First-principles data

ωB97X-D3(BJ) predicts that the pre-reaction complex of the gas-phase protolysis AlH(CH3)2 + PH3 → AlH(CH3)(PH2) + CH4 (2S+1 = 1) has an entropy at 298 K and 1 bar relative to the separated reactants of -138.9 J/(mol K) and a total Hirshfeld charge on the first reactant's atoms of -0.28 e.
HSE06 on r2SCAN+rVV10 geometries predicts that Ba-doped polar orthorhombic Hf0.5Zr0.5O2 (Pca2₁) with Ba on 6.25% of cation sites and charge-compensating vacancies on 3.12% of O sites ((111) film, +2% biaxial strain, Hf15Zr15Ba2O62 SQS cell, homogeneous polarization switching via the tetragonal phase) (remark: not checked against measurements; the polar phase is strongly distorted; the tetragonal structure is distorted; the reversed state isn't stable) has a barrier to reach the tetragonal phase of 18.5 meV per formula unit.
HSE06-D3//r2SCAN+rVV10 predicts that SiHMe3 adsorbed on fluorinated anatase TiO2(101), with 5.2 terminal F and 5.2 bridging F per nm² (adsorbed without dissociation, 0.86/nm²) (remark: not checked against measurements; at best metastable, as a reacted form is lower in r2SCAN+rVV10) has an adsorption energy (negative if bound) of -0.48 eV.
rev-vdW-DF2 predicts that the reaction MoCp(CO)2(NO)* + O* → Mo(CO)2(NO)* + cyclo[CH(O)CHCHCHCH]* on Mo(110) precovered with 4.6 O per nm² (slab area 1.75 × 10⁻¹⁴ cm² per cell) (remark: this method missed its lab check on clean surfaces' barriers; only an estimate, as no saddle converged; further bonds break past the saddle) has an activation barrier from the separately adsorbed reactants of 4.58 eV.
PBEsol + harmonic transition-state theory on rescaled r2SCAN geometries and vibrations gives a single Cl atom inserted into amorphous Ru37Ta37N26 (mean across supercells, quantum tunneling not included) (remark: not checked against measurements; a most stable site has a host atom moved to another place, and a lower one may have been missed; an unconverged hop may be higher; a site's energy may be too low, if the glass itself settled; leaves out a cell with no converged saddle; for H in metallic glasses such barriers are mostly above the measured ones; a learned potential made the glass; may be off by several orders of magnitude) a log10 of the diffusivity in m²/s (25 °C) of -62.1, a log10 of the diffusivity in m²/s (100 °C) of -51.1 and a log10 of the diffusivity in m²/s (400 °C) of -31.5.
HSE gives Zn-site Cr in zinc blende SZn [F-43m, #216] a distance from the Cr atom to its nearest neighbour, S (charge +1) of 2.30 Å, a displacement of the Cr atom from the lattice site (charge +1) of 0.09 Å, a distance from the Cr atom to its nearest neighbour, S (charge -1) of 2.42 Å and a displacement of the Cr atom from the lattice site (charge -1) of 0.01 Å.
r2SCAN+rVV10 gives initially bare α-Al2O3(1-102), after adsorbing 6.6 HBr per nm² (1.22 nm² cell) (remark: a rebuilt layer, which a real surface needn't reach; from a provisional projection) a mean H-O ICOHP (added H bonded to 1 O) of -8.66 eV and a mean H-O bond order ICOBI (added H bonded to 1 O) of 0.71.
RPBE//r2SCAN+rVV10 predicts that the reaction O-H* + TiCl4 → O-TiCl3* + HCl (first ligand exchange) on hydroxylated hexagonal-phase La2O3 (0001) (OH coverage = 10.0 nm⁻²) (slab model with a 1.20 nm² lateral cell) (remark: r2SCAN+rVV10 missed its lab check on barriers; other bonds change too; the path ends above the lowest product, and the step's own rise may be far lower; the products lie above the transition state; the saddle covers only part of the step) has an overall barrier (largest rise from any state to a later one, desorption included) of 0.82 eV.
transition-state theory on PBEsol predicts that a single antimony atom on the (0001) face of zirconium (remark: the same calculation in r2SCAN+rVV10 missed its lab check on barriers; only a scale, as the barrier is under 3 kT) has a rate per path of hopping in the easiest direction (400 °C) of 1.9e+11 s⁻¹.
transition-state theory on RPBE with PBEsol's prefactor predicts that a single Mg adatom on Hf(0001) (remark: the same calculation in r2SCAN+rVV10 missed its lab check on barriers; the slab's magnetism may be an artefact; only a scale, as the barrier is under 3 kT) has a rate per path of hopping in the easiest direction (100 °C) of 1.5e+11 s⁻¹, a rate per path of hopping in the easiest direction (250 °C) of 3.5e+11 s⁻¹ and a rate per path of hopping in the easiest direction (400 °C) of 5.6e+11 s⁻¹.
r2SCAN on r2SCAN+rVV10 geometries predicts that a surface Ir atom (bonded to 9 Ir, and to C of the adsorbate; 0.2 Å above the adsorbate-free surface's top heavy atom; one of 2 alike) beside reacted GaEt3 (split into C2H5Ga (on Ir) and 2 × C2H5 (on Ir)) on Ir(111) (clean surface) (adsorbed at a surface density of 0.98 × 10¹⁴ per cm²) (remark: other products may be lower) has a Bader charge of Ir (ground state) of 0.07 e and a Bader charge of Ir (with the core hole, counting its charge) of -0.11 e.
r2SCAN+rVV10 predicts that a single carbon atom on the (100) face of silver (remark: the saddle lies beneath the surface) has a distance to the nearest Ag atom (at the easiest hop's saddle) of 2.02 Å, a height above the clean surface's outermost atom (at the easiest hop's saddle) of -0.45 Å, a Bader charge (at the easiest hop's saddle) of -0.63 e and a magnitude of its Hirshfeld spin moment (at the easiest hop's saddle) of 0.00 μB.
r²SCAN predicts that an O atom (bonded to 3 Ga; 2.94 Å from the defect) at an O vacancy with two H 2.7 and 4.2 Å away (charge +2; as one H on metal and a hydroxyl; the missing O was bonded to 3 Ga; the metals nearest to the vacant site are Ga at 2.0 Å, Ga at 2.1 Å, Ga at 2.4 Å, Ga at 2.8 Å and Ga at 3.4 Å) in amorphous gallium zinc oxide with an atomic Ga:Zn ratio of 5:1 (remark: not checked against measurements; a learned potential made the glass; without the cell's charged background, about 0.2 eV higher per unit of positive charge; with the core hole its sign may differ) has an initial-state O 1s binding-energy shift (relative to its element's mean in the defect-free film) of -0.24 eV and an initial-state O 1s binding-energy shift (relative to the same atom without the defect) of -0.18 eV.
r2SCAN+rVV10 predicts that a shorted capacitor of tetragonal (P4mm) PbTiO3 (001) between Cu(001) electrodes (16 cation planes thick, ending in TiO2 below and PbO above, fcc Cu strained to fit the film, abrupt single-domain model, polarized toward the top interface) (remark: not checked against measurements) has a mean out-of-plane polar cation-anion offset in the bulk of 0.41 Å.
ωB97M-V/SMD//B3LYP-D4 with 12 explicit outer waters predicts that the binding of Cl⁻ to [SnCl2(H2O)] in water to give [SnCl3]⁻ and H2O (remark: this method missed its lab check; the method's mean absolute error on like measurements is 2.5 log units) has a log10 of the binding constant at 25 °C of -0.5 and a standard Gibbs energy of reaction at 25 °C of 3.1 kJ/mol.
r2SCAN molecular dynamics predicts that a recoiling O atom in Si2N2O (sinoite structure, axes c < b < a, bonded to 2 Si, 200-atom cell at 0 K, kicked about 3° off the line of one of its bonds, towards that neighbour, 3° from pointing at a bonded neighbour, 84° from the c axis, on a line that passes 0.1 Å from the Si atom 1.6 Å ahead) (remark: this method missed its lab check in oxides; the pseudopotentials are a few % off in the closest collision; a lower window of damage may have been missed) has a threshold displacement energy (for any lasting damage) of 49.1 eV and a threshold displacement energy (for a Frenkel pair, not necessarily of the struck atom) of 49.1 eV.
rev-vdW-DF2 gives acac adsorbed on Al/Cu-terminated η2-CuAl(001) (axes b < c < a) (acac: acetylacetonate) (remark: this method missed its lab check) a formation energy (against CH4(g), H2O(g) and H2(g)) of 2.93 eV.
rev-vdW-DF2 predicts that the surface reaction CH3C(CH2)NCH2_ads → CH3C(CH2)NCH_ads + H_ads on NiSi(010) terminated by both Ni and Si atoms (axis convention b < a < c) (remark: not checked against measurements) has a reaction energy (each species adsorbed separately) of 0.58 eV.
r2SCAN+rVV10 gives a slab model of the orthorhombic Pca21 Hf0.5Zr0.5O2 (001) surface (free-standing, 4 cation layers) (polar c axis, layer-by-layer Hf/Zr ordering, 2 adsorbed H2O per face per 26 Å² surface unit cell) (remark: not checked against measurements; it may have no barrier to the lower form; sensitive to the arrangement of H; only metastable; the k-mesh can miss a band edge) an electron affinity (from the bulk band edge, polarization's positive face) of 0.22 eV and an electron affinity (from the bulk band edge, polarization's negative face) of 0.79 eV.
RPBE on r2SCAN geometries gives the recoil ejection of H from the surface of pristine W(110) after an uptake of 1.2 H atoms nm⁻² (outermost surface H, 3-fold coordinated to W, kicked straight out along the normal, lateral cell area 0.85 nm², 0 K) (remark: the same calculation in r2SCAN missed its lab check on differences between elements' cohesive energies) a frozen-atom removal energy (to take neutral H far away with every atom frozen) of 2.88 eV.
HSE06 on r2SCAN geometries predicts that an O atom (bonded to 4 Zn; 3.26 Å from the defect) at an O vacancy holding one H (charge +1; as H on metal; the missing O was bonded to 5 Zn; nearest metals Zn at 1.9 Å, Zn at 2.3 Å, Zn at 2.3 Å, Zn at 2.4 Å and Zn at 2.7 Å) in amorphous Ga-Zn oxide (Ga:Zn = 1:5) (remark: such values missed their lab check; a learned potential made the glass) has a quadrupole coupling C_Q of ¹⁷O of 3.64 MHz.
r2SCAN ΔSCF on r2SCAN+rVV10 geometries gives an O atom (bonded to O, and to 2 Cu of the surface; one of 2 alike) of intact adsorbed O3 on Cu(100) (clean surface) (adsorbed at a surface density of 0.99 × 10¹⁴ per cm²) (remark: not checked against measurements; at best metastable, as a reacted form is lower) a core-level O 1s binding-energy shift (relative to O bonded to O in gaseous O3, after adding the adsorbate-free surface's work function) of -6.31 eV, an initial-state part of the O 1s shift (relative to O bonded to O in gaseous O3, after adding the adsorbate-free surface's work function) of -1.84 eV and a final-state (screening) part of the O 1s shift (relative to O bonded to O in gaseous O3, after adding the adsorbate-free surface's work function) of -4.47 eV.
HSE06 on r2SCAN geometries predicts that an O atom (bonded to 1 In and 2 Ga; 2.98 Å from the defect) at interstitial H (charge +1; as a hydroxyl; nearest metals Ga at 2.4 Å, Ga at 2.5 Å, In at 2.6 Å, Ga at 2.9 Å and In at 3.3 Å) in amorphous indium gallium oxide with an atomic In:Ga ratio of 1:2 (remark: such values missed their lab check; a learned potential made the glass; includes a lasting rearrangement of the glass) has a quadrupole coupling C_Q of ¹⁷O of 5.94 MHz.
LAK on r2SCAN geometries gives Si_Sn-doped Zn2SnO4 (P4122) at 25% site fraction, 3.1×10²¹ Si/cm³ (periodically repeated neutral dopants, lattice constants fixed at the undoped r2SCAN values, no SOC) (remark: not checked against measurements) a band velocity relative to the undoped band's (corrected for the array's band folding, conduction band, at the level that one electron per dopant would reach) of 0.99, a spectral weight kept by the unfolded band (conduction band, at the level that one electron per dopant would reach) of 92 %, a share of the band on Si (conduction band, at the level that one electron per dopant would reach) of 1.4 % and a share of the band on the replaced atom before doping (conduction band, at the level that one electron per dopant would reach) of 5.7 %.